1. BaCaTi2O6 (No. 44): rigid-ion Morse (force field) (remark: doubtful) bulk modulus 168 GPa
2. Zn2SnSe2Te (No. 156), 1.5 GPa: PET-MAD-S 1.6 (machine-learned potential) volume 26 Å³ per atom
3. PtPd3Si4 (No. 146): AM05 (remark: doubtful: it includes the strain energy of another functional's geometry) formation energy per atom -0.5 eV per atom
4. TaSbS5 (I4mm): GGA-PBE calculated density 2.925 g/cm3, mean nearest-neighbour (NN) spacing 2.372 Å, lattice parameter along the a axis 6.151 Å, cell parameter along the c axis 13.90 Å, average S-site bond length (2 nearest neighbors) 2.597 Å